crystal	space group	case	functional	remark	result
Si(001)-(2×1)-H surface	-	reaction Si2H6(g) + H* → SiH3* + SiH4(g) (exchange with a surface group; the molecule's Si atom gives one of its own H atoms to the leaving group, and takes the surface's) at a surface Si atom, 2.36 nm² cell	r2SCAN+rVV10	-	difference in zero-point energy between the transition state and the adsorbed state -0.05 eV; zero-point energy correction to the transition-state energy relative to the separated reactants -0.01 eV; zero-point energy correction to the adsorption energy before reaction 0.04 eV; ZPE correction to the reaction energy, separated reactants → separated products -0.01 eV
amorphous HfO$_{2}$ surface with F at an areal density of 6.7 atoms/nm²	-	surface Hf atom (bonded to 3 O and 4 F, and to N of the adsorbate; 2.7 Å below the adsorbate-free surface's top heavy atom) beside intact adsorbed aniline, coverage 0.84 per nm²	r2SCAN ΔSCF on r2SCAN+rVV10 geometries	its lab check passed, but had no case like this; one small patch, and a learned potential made the glass; the surface is metastable, as it has a lower form; its calibration, in a metal, may not carry over; less sure for a transition metal in a compound	Hf 4f7/2 XPS peak position on a binding-energy scale zeroed at the adsorbate-free surface's vacuum level and calibrated with one measured line 22.65 eV
Ta(NMe2)5 adsorbed on Ru(0001), with a quarter layer of O in hcp hollows (2×2)	-	coverage 0.99 per nm², intact	rev-vdW-DF2	-	shortest bond from adsorbate H to surface Ru 1.97 Å
freestanding HfO$_{2}$ membrane with (101) faces and 6 cation layers, derived from the tetragonal P42/nmc polymorph	-	indexed on a 3.6 × 3.6 × 5.2 Å cell, bare, doped with 2 La for Hf and 1 O vacancy per 45 Å² cell, dopants in the outermost cation layer	one-shot HSE06 on r2SCAN+rVV10 orbitals and geometries	not checked against measurements; the doped film is only metastable; the k-mesh can miss a band edge	depth of the valence band maximum below the vacuum level of the face near the dopants 7.39 eV; ionization energy at the surface far from the dopants 7.91 eV; electron affinity of the surface near the dopants 1.62 eV; E$_{EA}$ at the face opposite the dopant side 2.14 eV; calculated bandgap energy (counting any surface states) 5.8 eV
CH$_{3}$C* → CH$_{2}$C* + H* on Mo(321)	-	-	RPBE//rev-vdW-DF2	not checked against measurements	energy change of the surface reaction, each species adsorbed on its own -0.46 eV
B$_{2}$(OH)$_{4}$(g) + e⁻ → B(OH)$_{2}$⁻(g) + B(OH)$_{2}$(g)	-	parent molecule: tetrahydroxydiboron	CCSD(T)//ωB97X-D3(BJ)	not checked against measurements	thermochemical threshold at 0 K 3.83 eV
gaseous W(CH3O)Cl5	-	-	ωB97X-D3(BJ)	-	dipole moment 4.07 D
Ni3Si	Pm-3m	-	TASK	not checked against measurements	total Fermi surface area, summed over both spins 12.0 Å⁻²; v$_{F}$ (Fermi-surface average) 1.92 ×10⁵ m/s; N(E$_{F}$) 0.525 states/(eV atom)
low-cristobalite SiO$_{2}$ (101) facet terminated by single silanols at 4.9/nm²	-	C atom (bonded to 3 H and 2 Al) of intact adsorbed Al2Me6, coverage 0.61 per nm²	r2SCAN ΔSCF on r2SCAN+rVV10 geometries	not checked against measurements; partly dissociated, with a bond stretched by over 18%	core-level C 1s binding-energy shift (relative to C bonded to 3 H and 2 Al in gaseous Al2Me6) -0.80 eV; initial-state part of the C 1s shift (relative to C bonded to 3 H and 2 Al in gaseous Al2Me6) -0.20 eV; final-state (screening) part of the C 1s shift (relative to C bonded to 3 H and 2 Al in gaseous Al2Me6) -0.60 eV
gas-phase reaction Ta(SiH3)Cl4 → TaCl4 + SiH3	-	-	ωB97M(2)//PBE0-D3(BJ)	not checked against measurements	bond dissociation enthalpy (BDE) at 298 K 190.4 kJ/mol
the gas-phase reaction Si(CH3)3(OC(CF3)(CHC(CF3)(O))) → Si(CH3)(OC(CF3)(CHC(CF3)(O))) + C2H6	-	-	ωB97M-V//PBE0-D3(BJ)	not checked against measurements; a ground state's spin is unsure	298 K enthalpy of reaction 176.1 kJ/mol
an isolated pair of neutral Ca and Tl atoms	-	lowest electronic state found, spin-unrestricted	scalar-relativistic r2SCAN	spin-contaminated, so the true ground state's may differ	twice the total spin projection (2S_z) at 2.8 Å 1